crystal  case  functional  remark  result
gaseous MnCl3  name: manganese trichloride  G0W0@ωB97X-D3(BJ)//ωB97X-D3(BJ)  not checked against measurements  binding energy of occupied level 7, counted from the highest, with levels of like energy grouped 12.6 eV; binding energy of occupied level 8, counted from the highest, with levels of like energy grouped 12.8 eV; binding energy of occupied level 9, counted from the highest, with levels of like energy grouped 13.1 eV; binding energy of occupied level 10, counted from the highest, with levels of like energy grouped 13.1 eV; binding energy of occupied level 11, counted from the highest, with levels of like energy grouped 13.1 eV; binding energy of occupied level 12, counted from the highest, with levels of like energy grouped 13.7 eV
gaseous VBr3  name: vanadium tribromide  G0W0@ωB97X-D3(BJ)//ωB97X-D3(BJ)  not checked against measurements  binding energy of occupied level 7, counted from the highest, with levels of like energy grouped 11.7 eV; binding energy of occupied level 8, counted from the highest, with levels of like energy grouped 11.8 eV; binding energy of occupied level 9, counted from the highest, with levels of like energy grouped 12.0 eV; binding energy of occupied level 10, counted from the highest, with levels of like energy grouped 12.3 eV; binding energy of occupied level 11, counted from the highest, with levels of like energy grouped 12.4 eV; binding energy of occupied level 12, counted from the highest, with levels of like energy grouped 12.5 eV
gaseous GeH2(NCMe)  name: (acetonitrile)dihydridogermanium  G0W0@ωB97X-D3(BJ)//ωB97X-D3(BJ)  -  binding energy of occupied level 7, counted from the highest, with levels of like energy grouped 18.6 eV
gaseous HfH(NMe2)3  name: tris(dimethylamido)hydridohafnium  G0W0@ωB97X-D3(BJ)//ωB97X-D3(BJ)  not checked against measurements  binding energy of occupied level 7, counted from the highest, with levels of like energy grouped 15.5 eV; binding energy of occupied level 8, counted from the highest, with levels of like energy grouped 16.1 eV; binding energy of occupied level 9, counted from the highest, with levels of like energy grouped 19.8 eV; binding energy of occupied level 10, counted from the highest, with levels of like energy grouped 22.9 eV; binding energy of occupied level 11, counted from the highest, with levels of like energy grouped 27.1 eV; binding energy of occupied level 12, counted from the highest, with levels of like energy grouped 39.1 eV
gaseous ZrCl3(OSiH3)  name: trichloro(siloxo)zirconium  G0W0@ωB97X-D3(BJ)//ωB97X-D3(BJ)  not checked against measurements  binding energy of occupied level 7, counted from the highest, with levels of like energy grouped 15.3 eV; binding energy of occupied level 8, counted from the highest, with levels of like energy grouped 18.8 eV; binding energy of occupied level 9, counted from the highest, with levels of like energy grouped 24.6 eV; binding energy of occupied level 10, counted from the highest, with levels of like energy grouped 30.2 eV; binding energy of occupied level 11, counted from the highest, with levels of like energy grouped 38.8 eV
gaseous CCl2Br2  name: dibromodichloromethane  G0W0@ωB97X-D3(BJ)//ωB97X-D3(BJ)  -  binding energy of occupied level 7, counted from the highest, with levels of like energy grouped 15.9 eV; binding energy of occupied level 8, counted from the highest, with levels of like energy grouped 16.2 eV
gaseous Cr(PF3)  name: (trifluorophosphine)chromium  G0W0@ωB97X-D3(BJ)//ωB97X-D3(BJ)  not checked against measurements  binding energy of occupied level 7, counted from the highest, with levels of like energy grouped 16.8 eV; binding energy of occupied level 8, counted from the highest, with levels of like energy grouped 17.9 eV; binding energy of occupied level 9, counted from the highest, with levels of like energy grouped 19.0 eV; binding energy of occupied level 10, counted from the highest, with levels of like energy grouped 19.9 eV; binding energy of occupied level 11, counted from the highest, with levels of like energy grouped 23.0 eV; binding energy of occupied level 12, counted from the highest, with levels of like energy grouped 38.8 eV
gaseous AsH2(hmds)  name: (bis(trimethylsilyl)amino)arsine  G0W0@ωB97X-D3(BJ)//ωB97X-D3(BJ)  -  binding energy of occupied level 7, counted from the highest, with levels of like energy grouped 12.9 eV; binding energy of occupied level 8, counted from the highest, with levels of like energy grouped 13.5 eV; binding energy of occupied level 9, counted from the highest, with levels of like energy grouped 13.8 eV; binding energy of occupied level 10, counted from the highest, with levels of like energy grouped 14.3 eV; binding energy of occupied level 11, counted from the highest, with levels of like energy grouped 14.7 eV; binding energy of occupied level 12, counted from the highest, with levels of like energy grouped 15.1 eV
gaseous Nb(NMe2)5  name: pentakis(dimethylamido)niobium  G0W0@ωB97X-D3(BJ)//ωB97X-D3(BJ)  not checked against measurements  binding energy of occupied level 7, counted from the highest, with levels of like energy grouped 11.4 eV; binding energy of occupied level 8, counted from the highest, with levels of like energy grouped 12.0 eV; binding energy of occupied level 9, counted from the highest, with levels of like energy grouped 12.4 eV; binding energy of occupied level 10, counted from the highest, with levels of like energy grouped 12.9 eV; binding energy of occupied level 11, counted from the highest, with levels of like energy grouped 13.2 eV; binding energy of occupied level 12, counted from the highest, with levels of like energy grouped 13.6 eV
gaseous Me2O  name: dimethyl ether  G0W0@ωB97X-D3(BJ)//ωB97X-D3(BJ)  not checked against measurements  binding energy of occupied level 7, counted from the highest, with levels of like energy grouped 21.5 eV; binding energy of occupied level 8, counted from the highest, with levels of like energy grouped 23.7 eV; binding energy of occupied level 9, counted from the highest, with levels of like energy grouped 32.1 eV
gaseous IrO2F  name: fluorodioxoiridium  G0W0@ωB97X-D3(BJ)//ωB97X-D3(BJ)  not checked against measurements  binding energy of occupied level 7, counted from the highest, with levels of like energy grouped 16.4 eV; binding energy of occupied level 8, counted from the highest, with levels of like energy grouped 16.8 eV; binding energy of occupied level 9, counted from the highest, with levels of like energy grouped 17.5 eV; binding energy of occupied level 10, counted from the highest, with levels of like energy grouped 17.8 eV; binding energy of occupied level 11, counted from the highest, with levels of like energy grouped 30.3 eV; binding energy of occupied level 12, counted from the highest, with levels of like energy grouped 31.6 eV